Compound; Space group; System; Theory; Density of states within about 0.4 eV of the Fermi level [states/eV per atom]
Mg5Sc6Al; Cmmm; neutral Sc vacancy (next to 1 Al, 7 Mg and 6 Sc), 36-atom cell; DFT (r2SCAN); 0.921
Rh6PtGa; C2/m; -; hybrid DFT (HSE06); 0.789
Ba4MgAg2; P63/mmc; Au-for-Ag substitution, 1 out of 12; r2SCAN+SOC; 0.907
NbNi2; I4/mmm; neutral Nb vacancy, 27 atoms per supercell; DFT (r2SCAN); 0.816